Simulation summary

compound  symmetry  case  theory  remark  result  expt.
Ti3C2Ge  P63/mmc  -  AM05  -  computed band-gap energy 0.00 eV  band gap 0 eV (MAX phase, a metal, no gap)
ZnAl2B6  #191  -  TM  -  V/N 8.5 Å³/atom  -
NbSiP  #129  +4.5% shear strain between [001] and [110]  TPSS  -  DOS within ~0.2 eV of EF 0.189 states/eV per atom; strain energy per atom 5.178 meV/atom; shear stress 3.105 GPa  -
Ba4OSe3  #166  -  DFT-PBEsol  -  V/N 30.8 Å³/atom  -
Mg3Zn3S2Te4  #1  -  DFT-r2SCAN  doubtful  orientationally averaged effective hole mass (harmonic average) 0.650 mₑ  -
BeCuAlSe3  #8  -  DFT-PBEsol  -  incompressibility 74 GPa  -
In3Al2P4N  #44  -  DFT-PBEsol  -  incompressibility 85 GPa  -
MgCN2  #194  +1.5% shear strain between [1-100] and [11-20]  DFT (LDA)  -  computed minimum vertical band gap 3.840 eV  -
AuB  #129  on the lattice of IrB  HSEsol  -  DOS within ~0.2 eV of EF 0.255 states/eV per atom  -
YSc2AlInN5  #8  -  DFT-r2SCAN  -  orientationally averaged effective hole mass (harmonic average) 0.710 mₑ; max. Γ phonon freq. (computed cell) 657.7 cm⁻¹  -
Hf2NS  #194  -  PBEsol+SOC  -  computed band-gap energy 0.00 eV  -
BaAg2TiF8  #10  at 4 GPa  DFT-PBEsol  -  static εr 10.2  -
ordered SrSe0.5Te0.5  #166  -  PET-OMAD-S (machine-learned potential)  -  V/N 32.8 Å³/atom  -
Au3InAl2  P4/mmm  -  DFT-PBEsol  -  V/N 17.5 Å³/atom  -
Ba2Ag6SnPb  #38  -  optB88-vdW  doubtful: it includes the strain energy of another functional's geometry  ΔEf -0.23 eV per atom  -
PtCoO2 delafossite  -  +1.2% biaxial strain in the (0001) plane  DFT-HSE06  without LO-TO splitting  ω_max(Γ) 770 cm⁻¹  unstrained PtCoO2 (delafossite, R-3m): highest zone-centre phonon 728 cm⁻¹ (A1g, highest of Raman-active modes only, Raman scattering)
SnTiSe2Te2  #156  -  rev-vdW-DF2  -  ΔEf -0.52 eV per atom  -
In3GaPSb3  #160  at 0.5 GPa  DFT-PBEsol  without LO-TO splitting  ω_max(Γ) 299 cm⁻¹  -
VRu2  #71  -  DFT-r2SCAN  -  cell length a 2.710 angstrom; unit-cell parameter b 3.677 angstrom; lattice parameter c 8.127 angstrom; theoretical density 10.38 g/cm³; average nearest-neighbour interatomic distance 2.644 angstrom; shortest Ru–X distance (X in the first shell) 2.644 angstrom  -
CaAgAl6  #123  -  DFT-PBEsol  -  room-temperature resistivity 16.2 μΩ·cm  -
Be2Hg4TeSe5  #8  -3% biaxial strain in the (001) plane  WC  doubtful: the gap is so narrow that the bands may be crossed or inverted  computed minimum vertical band gap 0.103 eV  -
1T-VS2  #164  +1.12% shear strain between [11-20] and [0001]  HSE12  -  max. atomic spin moment ms 1.186 μ_B  -
CrMoSi4C6  P3m1  -  MACE-MPA-0 (machine-learned potential)  -  V/N 11.0 Å³/atom  -
Li5VO5  #12  on the lattice of Li5NbO5  DFT-HSE06  -  computed minimum vertical band gap 3.092 eV  -
SnSi3S4Te4  P1  -  DFT (LDA)  -  ΔEf -0.31 eV per atom  -
GeSi5  #12  -  DFT-HSE06  -  V/N 20.5 Å³/atom  -
Cd2Zn4S3Se3  #156  +1% biaxial strain in the (10-10) plane  DFT-HSE06  without LO-TO splitting  ω_max(Γ) 318 cm⁻¹  -
In7N3As3Sb  #44  -2.4% uniaxial strain along [001]  rev-vdW-DF2  -  DOS within ~0.4 eV of EF 0.151 states/eV per atom  -
Cs2Na2SeTe  #99  -  DFT-HSE06  -  computed band-gap energy 2.82 eV  -
Sc3RuGa2Al3  #189  -  PET-OMat-S (machine-learned potential)  -  Voigt–Reuss–Hill shear modulus 56.26 GPa; aggregate Young's modulus Y (VRH) 140.9 GPa; c11 159.8 GPa; c12 49.21 GPa; c13 75.23 GPa; c33 134.8 GPa  -
Fe3PtB2  Fmm2  -  HISS  -  DOS within ~0.2 eV of EF 0.293 states/eV per atom; spin polarisation near the Fermi level -25.42 %; max. atomic spin moment ms 3.231 μ_B  -
Ni2AuZn  #65  -  DFT-PBEsol  -  polycrystalline transverse sound velocity 2.180 km/s; Debye temperature from elastic constants 312.9 K  -